Simulation summary

With PBEsol ΔSCF on HSE06 geometries, we obtain for an Al atom (bonded to 3 O at 1.82 to 1.90 Å and 2 Al at 2.66 to 2.83 Å; 1.2 Å from the defect's centre; 3.7 Å into the amorphous Al2O3 from the interface) at an O vacancy (charge 0; 2.8 Å into the amorphous Al2O3 from the interface) in a stack of Al₂O₃ on In₀.₅Ga₀.₅As(001) with As termination (remark: atoms' shifts narrowly missed their lab check; one small model of the interface; the alloy is an ordered stand-in; a final state kept from drawing electrons into an empty level; the frozen core made Al's shifts 12% off in test molecules) a final-state relaxation component of the aluminum 2p photoemission shift from the average line inside the amorphous Al₂O₃ before the defect is introduced of -0.76 eV.